Computed values

Calculations on the (11-20) surface of NaLuS2 in R-3m (3.8 Å film) with PBE+D3 yield an electron affinity χ of 2.4 eV. With PW91, we obtain for a (111)-oriented cubic SrF2 surface (t_film = 10.0 Å) an electron affinity χ of 0.6 eV. Experimentally, CuGaSe2 (I-42d) has an electron affinity of 4 eV. Calculations on a (110)-oriented chalcopyrite CuGaSe2 surface (t_film = 12.0 Å) with HSEsol yield an electron affinity χ of 4.2 eV. Calculations on a (001)-oriented trirutile-type MgTa2O6 surface (t_film = 18.4 Å) with PBE yield an electron affinity χ of 4.9 eV. With PBEsol, we obtain for a neutral vacancy on the Se sublattice (next to 3 In) in a sheet of ordered In0.5Ga0.5Se (supercell of 36 atoms at an in-plane biaxial strain of +2%) an electron affinity χ of 4.6 eV. Calculations on a (100)-oriented Al3P2As surface in #44 (t_film = 5.9 Å) with PBE+D3(BJ) yield an electron affinity χ of 5.3 eV. With LDA, we obtain for a neutral vacancy on the Hf sublattice in a sheet of HfSSe (36-atom host supercell) an electron affinity χ of 6.3 eV. When ZnSe (F-43m) is measured, the electron affinity is 4.09 eV (300 K). With PBE+U, we obtain for a (10-10)-oriented 2H-ZnSe surface (t_film = 10.3 Å) an electron affinity χ of 3.8 eV. Calculations on a (110)-oriented Ba2YTaO6 surface in #225 (t_film = 12.0 Å) with PBE yield an electron affinity χ of 2.8 eV. Calculations on a (111)-oriented diamond-cubic Ge surface in #227 (d_slab = 13.1 Å, hydrogen termination) with PBEsol yield an electron affinity χ of 4.1 eV. In the lab, MgO (Fm-3m) shows an electron affinity of 1 eV. Calculations on a (001)-oriented MgO surface in #225 (t_film = 10.5 Å) with HSE06@PBE yield an electron affinity χ of 1.3 eV. Calculations on a two-dimensional crystal of ordered InSe0.5S0.5 in #8 (2L) with PBE+D3(BJ) (remark: doubtful) yield an electron affinity χ of 4.6 eV. Calculations on a two-dimensional crystal of Tl2O in #166 (4L) with PBE+D4 yield an electron affinity χ of 3.8 eV. As measured, the (110) surface of GaAs (F-43m) has an electron affinity of 4.07 eV (single crystal, (110) face, photoelectric threshold minus gap). With LDA, we obtain for a (110)-oriented zinc-blende GaAs surface in #216 (t_film = 4.1 Å) an electron affinity χ of 3.9 eV. Measurements on HfO2 (phase not stated) find an electron affinity of 2.7 eV. With HSE06@PBE, we obtain for a (100)-oriented HfO2 surface in #137 (t_film = 8.8 Å) an electron affinity χ of 1.4 eV. Calculations on a neutral vacancy on the W sublattice in a sheet of WSSe (36-atom host supercell) with HSE06 (remark: doubtful) yield an electron affinity χ of 4.7 eV. In the lab, BN (cubic, F-43m) shows an electron affinity of -0.3 eV. With HSE06@PBE, we obtain for a (11-20)-oriented w-BN surface (t_film = 6.4 Å) an electron affinity χ of 2.3 eV. Calculations on a (11-20)-oriented In2AlSb2As surface in #156 (t_film = 8.9 Å) with LDA yield an electron affinity χ of 4.1 eV. Calculations on a two-dimensional crystal of ordered W0.5Mo0.5Se2 in #59 (1 monolayer) with HSE06@PBE yield an electron affinity χ of 3.3 eV. Calculations on a sheet of InTeI in P21/c (2 layers) with HSE06@PBE yield an electron affinity χ of 4.0 eV. In the lab, Ag2S (P21/c) shows an electron affinity of 3.66 eV. Calculations on the (100) surface of Ag2S in Cmcm (9.2 Å film) with LDA yield an electron affinity χ of 4.1 eV. With PBE+rVV10L, we obtain for a (110)-oriented B1 ScN surface (t_film = 9.5 Å) an electron affinity χ of 3.0 eV. With PBEsol, we obtain for a (110)-oriented BC8 Si surface (d_slab = 7.0 Å, hydrogen termination) an electron affinity χ of 3.7 eV. When Si3N4 (amorphous) is measured, the electron affinity is 2.1 eV. With LDA, we obtain for a (0001)-oriented β-Si3N4 surface (t_film = 5.8 Å) an electron affinity χ of 4.2 eV. Calculations on a (110)-oriented zinc-blende HfC surface (t_film = 3.6 Å) with HSE06 yield an electron affinity χ of 2.9 eV. With LDA, we obtain for the (101) surface of bct C in I4/mmm (10.8 Å film, hydrogen-capped) an electron affinity χ of 1.1 eV. Calculations on a two-dimensional crystal of ordered MoS1.5Se0.5 in #8 (2L) with PBE (remark: doubtful) yield an electron affinity χ of 4.8 eV. Calculations on a sheet of 1T-HfSe2 in P-3m1 (3 layers) with HSE06@PBE yield an electron affinity χ of 4.7 eV. Calculations on the (010) surface of monoclinic Li2ZrO3 in C2/c (13.6 Å film) with BLYP yield an electron affinity χ of 2.2 eV. Calculations on a (10-10)-oriented InAlO3 surface in #194 (t_film = 11.3 Å) with PBE0@PBE yield an electron affinity χ of 3.6 eV. With PBE, we obtain for a (010)-oriented AlBNP surface in #8 (t_film = 6.1 Å) an electron affinity χ of 3.7 eV. Experimentally, TiO2 (phase not stated) has an electron affinity of 4.1 eV. Calculations on the (001) surface of baddeleyite-type TiO2 in P21/c (4.9 Å film) with PBEsol (remark: doubtful: the cells may differ in a second way, such as a distortion that only some of them made, so their differences needn't come from the stated change) yield an electron affinity χ of 4.7 eV.